{"compound": "Sn substituting for Mo at the (112)[1-10] symmetric tilt grain boundary in C11b MoSi2", "system": "1.22 solute atoms per nm²", "method": "RPBE", "remark": "not checked against measurements", "lowest segregation energy relative to the same kind of site in bulk MoSi2 (negative if bound) [eV]": -2.13}